| Crystal | Symmetry | Case | Functional | Remark | E$_{form}$ [eV] |
|---|---|---|---|---|---|
| ordered In$_{0.2}$Al$_{0.8}$Sb | Cm | neutral vacancy on the aluminum sublattice (site 2 of 4), 30-atom supercell, elemental reference states | PBE+D3(BJ) | doubtful: it includes the strain energy of another functional's geometry | 2.51 |